Computed values

crystal & case & method & remark & adsorption energy E_ads (negative = exothermic) [eV] \\
\hline
(benzene)(1,3-cyclohexadiene)ruthenium adsorbed on bare θ-TaN(0001), ending in Ta & coverage 1.12 per nm², intact & vdW-DF2 & the same calculation in r2SCAN+rVV10 missed its lab check; partly dissociated, with a bond stretched by over 18%; the surface is metastable, as it has a lower form & -2.33 \\